Simulation summary

When TiLiS2 (No. 166) is calculated with r2SCAN (remark: the magnetic order is undecided), the max. atomic moment is 0.77 μB, the saturation magnetic polarisation Js is 0.18 T, the abs(P(EF)) is 69 % and the energy by which FM order is favored over the best competing order is 3.9 meV per magnetic atom.

When La2Cu2O5 (Pbam) is calculated with r2SCAN, the max. atomic moment is 0.51 μB, the saturation magnetic polarisation Js is 0.00 T and the energy by which FM order is favored over the best competing order is -92 meV per magnetic atom.

We ran r2SCAN+U on MgNi4O8 (R-3m) and found that its max. atomic moment is 1.70 μB, its saturation magnetic polarisation Js is 0.00 T and its energy by which FM order is favored over the best competing order is -5 meV per magnetic atom.

We ran r2SCAN on Ti2AuGdO6 (No. 26) and found that its max. atomic moment is 6.87 μB, its saturation magnetic polarisation Js is 0.00 T and its energy by which FM order is favored over the best competing order is -1 meV per magnetic atom.